When the As1 Th1 (111) surface [No. 225] (outermost layer As, subsurface Th) is calculated with r2SCAN+rVV10, the work function φ is 6.06 eV.

We ran r2SCAN+rVV10 on the (021) surface of C14H18O12S2Zn [P-1] (ending in H (out of C2HO3) over H (out of 3 H), O, 3 H, 2 H (out of 3 H), C2O3 (out of C2HO3) and C2HO) and found that its surface energy γ is 0.23 J m⁻².

We ran r2SCAN+rVV10 on C$_{2}$H$_{6}$BaN$_{4}$O$_{5}$ [No. 14] and found that its monolayer electron affinity is 1.49 eV, its single-layer thickness (outermost atoms, center to center) is 7.37 Å, its centre-to-centre layer separation in the crystal is 6.46 Å and its closest atomic contact between neighboring layers is 1.70 Å.

We ran r2SCAN with HSE06 band edges on a Sr vacancy in O8 Sr6 Zr1 [No. 225] and found that its emission FWHM at room temperature for electron capture in charge state -1 is 0.64 eV.

When the hexagonal La$_{2}$O$_{3}$ (10-10) surface (outermost layer half a plane of O, subsurface LaO, from the bulk band edges) is calculated with HSE06, the E$_{vac}$ − E$_{VBM}$ is 5.44 eV.

We ran r2SCAN with HSE06 band edges on a Sr vacancy in Bi1 O3 Sr1 [No. 14] (remark: further charges may be stable) and found that its transition level (0/2−) above E$_{v}$ is 0.56 eV and its transition level (0/2−) below E$_{c}$ is 0.64 eV.

When a substitutionally disordered alloy of (Sb$_{0.875}$Rh$_{0.125}$)$_{2}$Te$_{3}$ [No. 166] is calculated with HSE06, the calculated bandgap is 0.46 eV.

When a substitutionally disordered alloy of Cu$_{3}$Sb$_{0.5}$Fe$_{0.5}$S$_{4}$ [No. 121] is calculated with r²SCAN, the ΔH$_{f}$ is -0.36 eV per atom.

We ran r2SCAN with HSE06 band edges on In vacancy in wurtzite InN [P63mc] and found that its unpaired electron count at charge +3 is 0.00, its unpaired electron count at charge +2 is 1 and its unpaired electron count at charge +1 is 0.00.

When a Cu vacancy in Cu1 Se3 Th1 Tl1 [No. 63] (in the growth regime where the defect forms most readily) is calculated with r2SCAN+rVV10 with HSE06 band edges, the E$_{form}$ (E$_{F}$ at midgap) is 0.00 eV.

When a Ti dopant on a Ta site in alpha-BiTaO$_{4}$ (in the growth regime where the defect forms most readily) is calculated with r2SCAN with HSE06 band edges (remark: further charges may be stable), the E$_{form}$ (E$_{F}$ at midgap) is 0.27 eV.

When Y on Ca's site in CaH2P2O7 [C2/c] (in the growth that favours it most) is calculated with r2SCAN with HSE06 band edges (remark: further charges may be stable), the E$_{form}$ (E$_{F}$ at midgap) is 1.07 eV.

When Li on Sr's site in Sr3CaHf4O12 [Pm] (site 1a at 0.48 0 0.51) is calculated with r2SCAN with HSE06 band edges, the unpaired electron count at charge +1 is 0.00, the unpaired electron count at charge 0 is 1 and the unpaired electron count at charge -1 is 0.00.

When Hg vacancy in AgHg2GaS4 [I-42m] is calculated with r2SCAN with HSE06 band edges (remark: further charges may be stable), the transition level (4+/2+) above E$_{v}$ is 0.10 eV, the transition level (4+/2+) below E$_{c}$ is 1.09 eV, the transition level (2+/−) above E$_{v}$ is 0.47 eV, the transition level (2+/−) below E$_{c}$ is 0.72 eV, the double acceptor level (−/2−) above E$_{v}$ is 0.50 eV and the double acceptor level (−/2−) below E$_{c}$ is 0.69 eV.

When the Al1 Rh1 Y4 (111) surface [No. 216] (outermost layer 3 Y, subsurface RhAl$_{3}$) is calculated with r²SCAN, the work function φ is 2.84 eV.

We ran r²SCAN on the Ir1 Sb1 Sm1 (101) surface [No. 62] (outermost layer Sm, subsurface SmIr) and found that its outward displacement of the outermost Sm atoms relative to the slab centre is -0.22 Å.

We ran r2SCAN with HSE06 band edges on a Ni dopant on a Cu site in orthorhombic BaCu$_{2}$Se$_{2}$ (4c position, (x, y, z) = (0.08, 0.25, 0.46), growth chemical potentials minimizing the defect's E$_{form}$) and found that its E$_{form}$ (E$_{F}$ at midgap) is 0.74 eV.

When the (121) surface of Mg2SnSe4 [Pnma] (ending in Se (out of 3 Se) over 2 Se (out of 3 Se) and Se) is calculated with r2SCAN+rVV10, the outward displacement of the outermost Se atoms relative to the slab centre is -0.19 Å.

We ran r²SCAN on the Pt1 Sb1 Se1 (111) surface [No. 198] (outermost layer 3 Se, subsurface 3 Sb) and found that its work function φ is 5.41 eV.

When interstitial Ca in BaCa(CO3)2 [P321] (in the growth that favours it most) is calculated with r2SCAN with HSE06 band edges (remark: further charges may be stable), the defect formation energy of the +2 charge state for E$_{F}$ at the valence band edge is -3.68 eV, the defect formation energy of the +1 charge state for E$_{F}$ at the valence band edge is 0.62 eV and the defect formation energy of the 0 charge state for E$_{F}$ at the valence band edge is 3.75 eV.

We ran r²SCAN on a neutral Ca vacancy in CaMn2Ge2 [I4/mmm] (Ca-rich) and found that its unrelaxed defect formation energy is 3.29 eV and its change in total magnetic moment is 0.0 μB.

We ran r²SCAN on the Os1 Sm3 (100) surface [No. 62] (outermost layer 2 Sm, subsurface Os) and found that its outward displacement of the outermost Sm atoms relative to the slab centre is -0.35 Å.

We ran r²SCAN on the half-Heusler YPdBi (100) surface [No. 216] (outermost layer half a plane of Pd, subsurface YBi, from the bulk band edges) and found that its E$_{vac}$ − E$_{VBM}$ is 3.57 eV.

When the (100) surface of Al4Sb3As [P-43m] (ending in half a plane of Sb over 2 Al) is calculated with r2SCAN+rVV10, the surface energy γ is 1.02 J m⁻².

When Mn on Sc's site in SrSc2S4 [Pnma] (site 4c at 0.08 0.25 0.9) is calculated with HSE06, the donor level (+/0) above E$_{v}$ is 0.40 eV, the donor level (+/0) below E$_{c}$ is 1.93 eV, the acceptor level (0/−) above E$_{v}$ is 0.73 eV and the acceptor level (0/−) below E$_{c}$ is 1.60 eV.

We ran r2SCAN+rVV10 on the (010) surface of CuSb6O8(SO4)2 [P-1] (ending in 2 O over Sb, from the bulk band edges) and found that its CBM depth below vacuum is 5.52 eV.

When Ag on Zr's site in ZrO2 [Pca21] is calculated with HSE06, the emission FWHM at room temperature for electron capture in charge state -2 is 0.69 eV.

When the Al2 Eu1 Ge1 (100) surface [No. 62] (outermost layer Ge, subsurface EuAl) is calculated with r²SCAN, the sphere-integrated magnetic moment of the topmost europium atoms is 6.89 μB.

We ran r2SCAN with HSE06 band edges on a Ba vacancy in Ba1 O8 P2 Zn2 [No. 14] (in the growth regime where the defect forms most readily) (remark: further charges may be stable) and found that its E$_{form}$ (E$_{F}$ at midgap) is 0.87 eV.

We ran PBE0 on C on O's site next to Ga on In's site in bixbyite In2O3 [Ia-3] (remark: C_O–Ga_In(+6) may not be converged) and found that its transition level (6+/4+) above E$_{v}$ is 1.95 eV.

We ran r²SCAN on a dilute Ga solute in ScMnGe [P-62m] (remark: it replaces Ge) and found that its dissolution energy at saturation is -0.26 eV and its volume change of the host lattice is 1.7 Å³ per solute atom.

We ran r2SCAN+rVV10 with HSE06 band edges on a La dopant on a Ba site in Ba4 Sb4 Ti1 [No. 137] and found that its donor level (+/0) above E$_{v}$ is 0.76 eV and its donor level (+/0) below E$_{c}$ is 0.33 eV.